Within HSE06, the (11-20) surface of InGaAsSb (R3m) (8.8 Å film) is found to have a CBM depth below vacuum of 3.71 eV.
Within LDA, Hf incorporated on the Nb sublattice (Hf_Nb) (site 2 of 2) in monoclinic Nb2YLaO8 (C2) (1 in 4) (remark: doubtful: the moment doesn't fit the electron count, so bands are partly filled on this k-mesh) is found to have a computed largest energy gap near the Fermi level of 3.479 eV and a computed energy of the lowest unoccupied state relative to the highest occupied state of 0.000 eV.
Sn incorporated on the Al sublattice (Sn_Al) (site 1 of 2) in rhombohedral Al2Hg3S6 (R3) (1 in 6) was studied in RPBE (remark: doubtful: it includes the strain energy of another functional's geometry), where its substitution energy equals 2.12 eV.
Within PBEsol, the trigonal NiFeTe2(11-20) surface (P-3m1) (5.8 Å film) (remark: doubtful) is found to have a N(E) within ~0.2 eV of E_F of 1.147 states/eV per atom.
Within PBE, Zr incorporated on the Sc sublattice (Zr_Sc) in trigonal AlGaScN3 (P3m1) (1 in 4) is found to have an a of 3.050 angstrom, a lattice constant c of 7.457 angstrom, a mean dopant–neighbour distance over the 6 closest atoms of 2.224 angstrom and a volume change per atom of 0.837 %.
tetragonal Co2HfSi (P4/mmm) was studied in PET-OMat-S (machine-learned potential), where its G_H equals 65.50 GPa, its VRH Young's modulus equals 175.5 GPa, its stiffness matrix element C11 equals 235.6 GPa, its stiffness matrix element C12 equals 136.9 GPa, its stiffness matrix element C13 equals 151.0 GPa and its stiffness matrix element C33 equals 311.5 GPa.
Within optB88-vdW, the trigonal TaTiC(11-20) surface (P3m1) (7.6 Å film) (remark: doubtful: it includes the strain energy of another functional's geometry) is found to have a surface energy σ of 3.16 J m⁻².
Within r2SCAN, trigonal CuCo2 (P-3m1) (remark: doubtful: it includes the strain energy of another functional's geometry) is found to have a formation enthalpy of 0.07 eV per atom.